At the r²SCAN level, a neutral N vacancy (next to 3 Nb and 3 Zr) in HfZrNb2N4 (space group P-6m2) (32-atom cell, from the pure elements) shows a formation energy of 3.24 eV.
At the optB88-vdW level, a V_Mg[0] center (site 2 of 3) in Mg₅Y₆Bi (space group Immm) (24-atom supercell, referenced to the pure elements) (remark: doubtful: it includes the strain energy of another functional's geometry) shows a formation energy of 1.57 eV.
At the r²SCAN+SOC level, a V_Ga[0] center (site 1 of 3) in Ba₂PdAu₃Ga₄ (space group P4̄m2) (30-atom supercell, referenced to the pure elements) (remark: doubtful: it includes the strain energy of another functional's geometry) shows a formation energy of 1.00 eV.
At the GGA-PBEsol level, a V_Mg[0] center (next to 6 Ag and 8 Mg) in Mg₄Ag₃ (space group R3̄) (supercell size: 28 atoms, chemical potential limit: Ag-rich) (remark: doubtful) shows a formation energy of -0.12 eV.
According to HSE06+D3(BJ), a V_Ga[0] center (site 2 of 3) in ordered Ga₀.₇₅Al₀.₂₅Se (space group P6₃mc) (48-atom supercell, referenced to the pure elements) (remark: doubtful: it includes the strain energy of another functional's geometry) has a formation energy of 3.40 eV.
At the HSE level, a V_La[0] center (8-fold site) in La₃Au₈Al₃ (space group P1̄) (28-atom supercell, referenced to the pure elements) (remark: doubtful: it includes the strain energy of another functional's geometry) shows a formation energy of 3.48 eV.
At the HSE level, a Ba_Sr[0] center in BaSrBiAt (space group R3m) (28-atom supercell, referenced to the pure elements) shows a formation energy of -0.23 eV.
At the r²SCAN level, a V_Hf[0] center (next to 1 C and 3 N) in Hf₂CN (space group R3m) (28-atom supercell, referenced to the pure elements) shows a formation energy of 3.93 eV.
At the HSE level, a neutral Al vacancy in ZrRuAl (space group P31m) (27-atom cell, from the pure elements) (remark: doubtful: it includes the strain energy of another functional's geometry) shows a formation energy of 3.02 eV.
At the PBEsol+D3 level, a neutral I vacancy in K2TeI4 (space group I4/mmm) (28-atom cell, from the pure elements) shows a formation energy of 2.55 eV.
According to HSE, a V_C[0] center (next to 6 Nb) in Nb₂WTiC₄ (space group R3m) (32-atom supercell, referenced to the pure elements) (remark: doubtful: it includes the strain energy of another functional's geometry) has a formation energy of 0.25 eV.
According to PBEsol+D3, a Znᵢ[0] center in Zn₆SSe₂Te₃ (space group Cm) (24-atom supercell, referenced to the pure elements) (remark: doubtful: it includes the strain energy of another functional's geometry) has a formation energy of 1.72 eV.